| Crystal | Symmetry | Case | experimental value | Method | Remark | Bulk modulus K [GPa] |
|---|---|---|---|---|---|---|
| YScZn6 | P4/mmm | - | - | PET-MAD-S 1.6 (machine-learned potential) | - | 72 |
| Pt2Pd2Ni5 | C2/m | - | - | MACE-MPA-0 (machine-learned potential) | - | 199 |
| CaSe (calcium monoselenide) | P6_3/mmc | - | CaSe (Fm-3m): bulk modulus 51 GPa | PBEsol | - | 51 |
| Y4AsN2Se | P2/m | - | - | PET-MAD-S 1.6 (machine-learned potential) | - | 106 |
| RbBaHgBi | F-43m | - | - | PET-MAD-S 1.6 (machine-learned potential) | - | 22 |
| Co6BPb2 | P-62m | - | - | PET-OMat-S (machine-learned potential) | - | 100 |
| MnFe3PdPt5 | Pmm2 | on the lattice of MnFe3PdNi5 | - | PBEsol | doubtful | 545 |
| Co3CuNi2 | P3m1 | - | - | MACE-MPA-0 (machine-learned potential) | - | 197 |
| RuRh2In3 | P4/mmm | - | - | MACE-MPA-0 (machine-learned potential) | - | 145 |
| Ba2SrCaS4 | Imma | - | - | PET-OMat-S+D3(BJ) (machine-learned potential) | - | 49 |
| Ir7Co | Fm-3m | - | - | HSE03 | - | 349 |
| AuAg4 | I4/m | - | - | PBEsol | - | 130 |
| ScV2B6 | P6/mmm | - | - | r²SCAN | - | 255 |
| ScSeCl | Pmmn | - | - | optPBE-vdW | - | 29 |
| AlSb (aluminium antimonide) | Cmcm | - | AlSb (zincblende, F-43m): bulk modulus 58 GPa | PBEsol | - | 57 |
| InScCl6 | C2 | - | - | r2SCAN+D3(BJ) | - | 16 |
| SrAgAs | I4_1md | - | - | HSE06 | - | 53 |
| Ta4Nb7 | P-1 | - | - | PET-MAD-S 1.6 (machine-learned potential) | - | 114 |
| KVSe2 | P6_3/mmc | - | - | LDA | - | 68 |
| Ca3Hg2As4 | C2/m | - | - | PBEsol | - | 50 |
| GaAl2C | P6_3/mmc | - | - | r²SCAN | - | 116 |
| CdGa2GeAs4 | I-42m | on the lattice of CdGa2SnAs4 | - | PET-OMat-S+D3(BJ) (machine-learned potential) | - | 46 |
| RuAl4Ni5 | P3m1 | - | - | PET-OMat-S (machine-learned potential) | - | 130 |
| Hf3Sn | Cmcm | - | - | PET-MAD-S 1.6 (machine-learned potential) | - | 108 |
| SrTeSe2 | P4mm | - | - | PBEsol | - | 43 |
| VAg3 | P6_3/mmc | - | - | SevenNet-0 (machine-learned potential) | - | 105 |
| Au3Cu7 | C2/m | - | - | r²SCAN | - | 160 |
| IrRh2Co2Cu3 | Fmmm | - | - | MACE-MPA-0 (machine-learned potential) | - | 194 |
| ordered AlTe0.5Se0.5 | P6_3mc | - | - | rev-vdW-DF2 | - | 27 |
| Ti3MoCo4 | R-3m | - | - | PET-OMat-S (machine-learned potential) | - | 164 |
| ScIrRuB2 | I-4m2 | - | - | PBEsol | - | 215 |
| FePd7 | Fm-3m | - | - | LDA | - | 224 |